| Formula | Case | Functional | Remark | ν̃_harm [cm-1] |
|---|---|---|---|---|
| hydroxylated α-cristobalite SiO2(101) (single silanols, 4.9 OH/nm²) | band of the Si-O stretch of OH bonded to Si (mixed with the bend of OH bonded to Si; the lower in wavenumber of 2 such; one mode per cell) at the reacting site after the step O-HfCl2(OH)* + H2O → O-HfCl(OH)2* + HCl (earlier: HfCl4 binds at O-H and loses Cl as HCl, then H2O replaces the grafted group's Cl with OH, releasing HCl), cell area 1.6 nm² | DFT-PBEsol | such values missed their lab check in r2SCAN+rVV10; the product may have lower forms | 943 |